Task: estimate the transition-state theory on r²SCAN+rVV10 with PBEsol's prefactor result for a single Ru adatom at a B step (with a triangular microfacet) of Ru(0001), with Si in every third edge site (remark: this method missed its lab check on barriers; functionals disagree on its spin; the slab's magnetism may be an artefact; the added element's arrangement is assumed).
Answer: jump rate per path over the step edge to the lower terrace at 25 °C 0.17 s⁻¹, jump rate per path over the step edge to the lower terrace at 100 °C 74 s⁻¹, jump rate per path over the step edge to the lower terrace at 250 °C 73000 s⁻¹ and jump rate per path over the step edge to the lower terrace at 400 °C 3.3e+06 s⁻¹

Q: What does transition-state theory on RPBE with r²SCAN+rVV10's prefactor give for an Cu self-adatom at a close-packed step on Cu(100), Zn impurities filling alternate edge positions (remark: the same calculation in r2SCAN+rVV10 missed its lab check on barriers; the added element's arrangement is assumed)?
A: The jump rate per path over the step edge to the lower terrace at 25 °C is 45 s⁻¹, the jump rate per path over the step edge to the lower terrace at 100 °C is 7200 s⁻¹, the jump rate per path over the step edge to the lower terrace at 250 °C is 2.3e+06 s⁻¹ and the jump rate per path over the step edge to the lower terrace at 400 °C is 5.6e+07 s⁻¹.